{"formula": "SrAg₂SiSTe₃", "sg": "Cm", "case": "on the lattice of BaAg2SiSTe3", "xc": "MACE-MPA-0 (machine-learned potential)", "wavenumber of the lowest-lying optical phonon at the Brillouin zone centre (negative if imaginary) [cm-1]": 18.05}
{"formula": "InSbSeTe₂", "sg": "C2/m", "case": "+1% uniaxial strain along [010]", "xc": "r²SCAN+D3(BJ)", "wavenumber of the lowest-lying optical phonon at the Brillouin zone centre (negative if imaginary) [cm-1]": 39.25}
{"formula": "ordered In₀.₅Ga₀.₅As₀.₅P₀.₅", "sg": "P4̄m2", "case": "-0.75% uniaxial strain along [001]", "xc": "HSE06", "wavenumber of the lowest-lying optical phonon at the Brillouin zone centre (negative if imaginary) [cm-1]": 54.34}
{"formula": "ZnTe", "sg": "P6₄22", "case": "+2.25% shear strain between [0001] and [1-100]", "xc": "PBEsol", "wavenumber of the lowest-lying optical phonon at the Brillouin zone centre (negative if imaginary) [cm-1]": 43.24}
{"formula": "CuCdScS₃", "sg": "Cm", "case": "on the lattice of CuCdGaS3", "xc": "PBEsol", "wavenumber of the lowest-lying optical phonon at the Brillouin zone centre (negative if imaginary) [cm-1]": 10.35}
{"formula": "Sr₂AuAs", "sg": "R3m", "xc": "LDA", "wavenumber of the lowest-lying optical phonon at the Brillouin zone centre (negative if imaginary) [cm-1]": 64.97}
{"formula": "Cu2CdSnS2Te2", "sg": "Fmm2", "case": "at 0.5 GPa", "xc": "PET-OMat-S (machine-learned potential)", "wavenumber of the lowest-lying optical phonon at the Brillouin zone centre (negative if imaginary) [cm-1]": 43.94}
{"formula": "Ta₂TiCN₂", "sg": "Ama2", "xc": "PBEsol", "wavenumber of the lowest-lying optical phonon at the Brillouin zone centre (negative if imaginary) [cm-1]": 112.5, "λ_e-ph": 0.788, "electron mean free path at 300 K [nm]": 3.186}
{"formula": "Sr₄HfPbO₈", "sg": "P2/m", "case": "+6.75% shear strain between [001] and [010]", "xc": "r²SCAN", "wavenumber of the lowest-lying optical phonon at the Brillouin zone centre (negative if imaginary) [cm-1]": 22.86, "orientationally averaged electronic relative permittivity ε_r,∞": 3.974, "isotropically averaged refractive index n(λ → ∞)": 1.994}
{"formula": "SrLu₂S₂H₄", "sg": "I4/mmm", "case": "+0.5% uniaxial strain along [100]", "xc": "HSE06", "wavenumber of the lowest-lying optical phonon at the Brillouin zone centre (negative if imaginary) [cm-1]": 69.81}
{"formula": "CdSiP₂ chalcopyrite", "xc": "PET-OMAD-S (machine-learned potential)", "wavenumber of the lowest-lying optical phonon at the Brillouin zone centre (negative if imaginary) [cm-1]": 62.29}
{"formula": "AgGa₂AsSe₂", "sg": "I4̄m2", "xc": "LDA", "wavenumber of the lowest-lying optical phonon at the Brillouin zone centre (negative if imaginary) [cm-1]": 37.14}